DFT results

compound & space group & method & valence-band separation E$_{v1}$ − E$_{v2}$ [eV] \\
\hline
tetragonal Zr$_3$SnO$_8$ & I$\bar{4}$2m & DFT-r2SCAN & 0.00 \\
trigonal Cs$_3$BaCa$_2$H$_9$ & P$\bar{3}$m1 & DFT-r2SCAN & 0.00 \\
trigonal FrK$_2$I$_3$ & P$\bar{3}$m1 & r2SCAN+rVV10 & 0.00 \\
tetragonal Na$_2$ZnGeSe$_4$ & I$\bar{4}$ & r2SCAN+rVV10 & 0.51 \\
orthorhombic Ba$_2$ScGaTe$_5$ & Cmc2$_1$ & r2SCAN+rVV10 & 0.00 \\
orthorhombic germanium disulphide (GeS$_2$) & Ibam & r2SCAN+rVV10 & 0.35 \\
orthorhombic Ba$_2$Sb$_2$O$_7$ & Imma & DFT-r2SCAN & 0.15 \\
monoclinic NaTlCO$_3$ & C2/m & DFT-r2SCAN & 0.43 \\
monoclinic Rb$_2$CaThS$_4$ & P2/m & r2SCAN+rVV10 & 0.01 \\
monoclinic Ga$_4$SnS$_7$ & Pc & DFT-r2SCAN & 0.00 \\
PtC4O2N2H10Cl2 & P-1 & r2SCAN+rVV10 & 0.18 \\
RaSc2F8 & C2 & DFT-r2SCAN & 0.07 \\
monoclinic LaTiO$_3$Br & C2/m & DFT-r2SCAN & 0.00 \\
monoclinic C$_4$H$_4$O$_4$ & Pc & r2SCAN+rVV10 & 0.09 \\
monoclinic Li$_2$CaCeTe$_4$ & P2/m & r2SCAN+rVV10 & 0.05 \\
FeOsTe4 & P2/m & DFT-r2SCAN & 0.57 \\
La5AgSe8 & I-4 & r2SCAN+rVV10 & 0.33 \\
trigonal KBaInF$_6$ & P$\bar{3}$1c & DFT-r2SCAN & 0.00 \\
tetragonal potassium metaniobate & - & DFT-r2SCAN & 0.18 \\
Ca2ScInO5 & Cmc21 & DFT-r2SCAN & 0.14 \\
BaSrSn & Pnma & DFT-r2SCAN & 0.14 \\
cubic K$_2$ThTeO$_6$ & Fm$\bar{3}$m & DFT-r2SCAN & 0.00 \\
orthorhombic RbBi(SCN)$_4$ & P2$_1$2$_1$2 & DFT-r2SCAN & 0.00 \\
monoclinic C$_3$H$_4$Cl$_2$N$_4$O$_4$ & Cc & r2SCAN+rVV10 & 0.00 \\
rhombohedral Mg$_7$SBr$_{12}$ & R$\bar{3}$ & r2SCAN+rVV10 & 0.00 \\
orthorhombic Freon 12 (CCl$_2$F$_2$) & Fdd2 & r2SCAN+rVV10 & 0.00 \\
trigonal BaMg$_5$As$_4$ & P$\bar{3}$m1 & DFT-r2SCAN & 0.17 \\
monoclinic barium calcium tungsten oxide (Ba$_2$CaWO$_6$) & C2/m & DFT-r2SCAN & 0.00 \\
triclinic C$_{13}$H$_{12}$N$_2$O$_5$ & P$\bar{1}$ & r2SCAN+rVV10 & 0.26 \\
rhombohedral HgCdCl$_2$ & R$\bar{3}$m & r2SCAN+rVV10 & 2.93 \\
orthorhombic Fr$_2$PdPo$_2$ & Immm & r2SCAN+rVV10 & 0.01 \\
monoclinic C$_{10}$H$_{18}$N$_2$O$_6$ & P2$_1$ & r2SCAN+rVV10 & 0.00 \\